Simulation summary

I8BrCl3 (P1) by r²SCAN+D3(BJ) (remark: doubtful: it relaxed to a cell whose proportions differ from the given one's by over 8%) => CBM effective mass 0.83 m0
Cd2Mg2TeS3 (Pm, no. 6) by DFT (PBEsol) (remark: doubtful: it relaxed to a cell whose proportions differ from the given one's by over 8%) => formation energy per atom -0.84 eV atom⁻¹